At the SevenNet-0 (machine-learned potential) level, a neutral Se monovacancy (V_Se) (site 4 of 4) in TaW3Se8 (#25) (24 atoms per supercell, pure elements as reference) (remark: doubtful: it includes the strain energy of another functional's geometry) shows a defect formation enthalpy ΔHf of 2.77 eV. According to PBE+U, CdZn2S3(100) surface (#119) (thickness t = 5.9 Å) (remark: doubtful: it includes the strain energy of another functional's geometry) has a γ_surf of 0.44 J/m2. According to DFT (PBEsol), PdNiGeSi(001) surface (#11) (thickness t = 12.0 Å) has a γ_surf of 1.47 J/m2. According to rev-vdW-DF2, Ti-site Bi (Bi_Ti) in 1T-titanium disulfide (1 of 9 replaced) (remark: doubtful) has an electronic DOS in a window of about ±0.4 eV centered on the Fermi energy of 0.231 states/eV per atom. At the DFT (PBEsol) level, the (100) surface of PtNi5 (C2/m) (6.1 Å film) shows a mean nearest-neighbour distance of 2.479 Å, a film thickness t from the outermost nuclear positions of 4.148 Å and a shortest interatomic contact of 2.468 Å. At the DFT (PBEsol) level, Y4Ti3SnO14 (#166) shows a formation energy from the elements of -3.24 eV/atom. According to PET-OMAD-S (machine-learned potential), W3Mo (#11) has a formation energy from the elements of 0.00 eV/atom. As measured, SiC (hexagonal, P63mc) has a mean surface energy of 3 J/m². According to non-SCC DFTB (tight binding), the (11-20) face of SiC (silicon carbide) (#160) (thickness t = 7.7 Å) has a γ_surf of 2.48 J/m2. At the RPBE level, a sheet of Hf2Sn2TeS3Se4 (remark: doubtful) shows a conduction band minimum below the vacuum level of 5.64 eV. At the DFT (PBEsol) level, Al3P2As(11-20) surface (#156) (thickness t = 7.8 Å) shows an ionisation energy of 5.62 eV. According to DFT (LDA), WTiO4(100) surface (#119) (thickness t = 7.8 Å) has a mean nearest-neighbour distance of 1.881 Å, a film thickness t from the outermost nuclear positions of 6.657 Å and a shortest interatomic contact of 1.782 Å. At the PET-OMat-S (machine-learned potential) level, CoAgAs4 (#14) (remark: without LO-TO splitting) shows a highest optical phonon frequency at Γ of 270 cm-1. According to DFT (PBEsol), SnGe2N4 (#11) has a CBM effective mass of 0.16 m₀. At the DFT (PBEsol) level, K2BiSbO6 (#146) (remark: doubtful) shows a hole eff. mass (directional harmonic avg.) of 5.543 m₀. According to DFT (r2SCAN), Sb substituting for Ge (site 3 of 3) in SiGe (C2/m) (16.7% Sb) has a lattice parameter along the a axis of 17.30 Å, a b lattice parameter of 3.965 Å, a unit-cell edge length c of 7.977 Å, an average distance from the dopant site to its 4 nearest neighbors of 2.606 Å and a per-atom volume change ΔV/V0 of 4.176 %. At the HSE06@PBE level, YGaO3(001) surface (#12) (thickness t = 12.0 Å) shows a theoretical minimum direct energy gap of 3.459 eV. At the DFT (PBE) level, Se-site Bi (Bi_Se) in Sn2SeTe (#166) (1 of 7 replaced) shows a theoretical electronic gap between occupied and empty levels of 0.000 eV. At the DFT (LDA) level, a neutral Si vacancy in β-Si3N4 (P63/m) (28-atom cell) (remark: doubtful: the moment doesn't fit the electron count, so bands are partly filled on this k-mesh) shows a total spin moment ms of the cell of 3.711 μ_B and a largest atomic spin magnetic moment of 0.961 μ_B. At the GLLB-SC level, MgCdZn4S4Se2 (#21) shows a theoretical band-gap energy of 2.90 eV. According to SevenNet-l3i5 (machine-learned potential), Al-site Si (Si_Al) (site 1 of 2) in InGaAlP3 (#156) (1 of 6 replaced) has a ΔE_sub of 1.04 eV. According to DFT (PBEsol), neutral O at an interstitial site (O_i) in Au (gold) (27 atoms per supercell, pure elements as reference) (remark: doubtful) has a defect formation enthalpy ΔHf of 1.89 eV. According to r2SCAN+D3(BJ)-ATM, a neutral Ca monovacancy (V_Ca) in CaF2 (calcium fluoride) (#225) (Ca-rich case, periodic cell with 24 atoms) has a defect formation enthalpy ΔHf of 15.39 eV. At the EAM (force field) level, Ni2Cu3Ag (#38) shows a polycrystalline shear modulus in the Voigt-Reuss-Hill approximation of 30.21 GPa, a VRH Young's modulus of 83.18 GPa, a Γ-point frequency of the computational cell's topmost phonon branch of 254.8 cm-1, a mixing energy relative to NiCu2 and NiAg2 in the I4/mmm structure of 44.08 meV/atom, a Hill-averaged Poisson ratio of 0.377 and a polycrystalline longitudinal sound velocity of 4.104 km/s. At the vdW-DF-C09 level, hcp iridium(10-10) surface (#194) (thickness t = 9.4 Å) shows an electronic DOS in a window of about ±0.2 eV centered on the Fermi energy of 1.161 states/eV per atom.